Computed values

## decomposition step of surface-bound cyclic CH₂CH₂CH₂CH₂CH₂CH₂ to cyclic CH₂CH₂CH₂CH₂CH₂CH plus adsorbed H on Mo(110)
r2SCAN+rVV10//rev-vdW-DF2 results
remark: the same calculation in rev-vdW-DF2 missed its lab check
reaction barrier measured from the adsorbed reactant: 0.70 eV
ETS − E(gas-phase reactant): -0.05 eV

## HCl decomposition (HCl* → Cl* + H*) over I-modified Rh(111) with 6.0 I adatoms per nm², periodic surface cell of 1.01 square nanometres
optB88-vdW//rev-vdW-DF2 results
remark: the same calculation in rev-vdW-DF2 missed its lab check on clean surfaces' barriers
reaction barrier measured from the adsorbed reactant: 0.18 eV
ETS − E(separately adsorbed products): 0.78 eV

## the reaction N2* → 2 N* on Ru(10-15)
r2SCAN+rVV10//rev-vdW-DF2 results
remark: the same calculation in rev-vdW-DF2 missed its lab check
reaction barrier measured from the adsorbed reactant: 0.61 eV
ETS − E(gas-phase reactant): -0.59 eV

## reaction Al(N(CH3)2)* → Al* + N(CH3)2* on Al-terminated θ-CuAl2(001)
optB88-vdW//rev-vdW-DF2 results
remark: the same calculation in rev-vdW-DF2 missed its lab check
reaction barrier measured from the adsorbed reactant: 0.55 eV

## AlH₃(N(CH₃)₃)(a) → AlH₂(N(CH₃)₃)(a) + H(a) on copper(111)
RPBE//rev-vdW-DF2 results
remark: it probably has a faster way to split
reaction barrier measured from the adsorbed reactant: 0.12 eV
ETS − E(gas-phase reactant): -0.42 eV

## reaction chain-C6* → CCCCC* + C* on Si-terminated tetragonal MoSi2(112), chain-C6: a chain of bare carbon atoms
RPBE//rev-vdW-DF2 results
remark: the surface itself rearranges; only an estimate, as no saddle converged
reaction barrier measured from the adsorbed reactant: 1.93 eV

## C₂H₅(a) → CH₃(a) + CH₂(a) on the iridium (111) surface
rev-vdW-DF2 results
remark: this method missed its lab check
reaction barrier measured from the adsorbed reactant: 1.40 eV

## reaction Mo((CH3)3CNH)N* → Mo((CH3)3CN)N* + H* on Mo/N-terminated β-Mo2N(001)
r2SCAN+rVV10//rev-vdW-DF2 results
remark: the same calculation in rev-vdW-DF2 missed its lab check
reaction barrier measured from the adsorbed reactant: 1.11 eV

## W(C₂H₅)F₂(a) → WF₂(a) + C₂H₅(a) on the tungsten (110) surface
RPBE//rev-vdW-DF2 results
reaction barrier measured from the adsorbed reactant: 0.63 eV

## I atom transfer from adsorbed SiI₃ to the Si-terminated CoSi₂(111) surface, leaving SiI₂*
rev-vdW-DF2 results
remark: this method missed its lab check
reaction barrier measured from the adsorbed reactant: 0.04 eV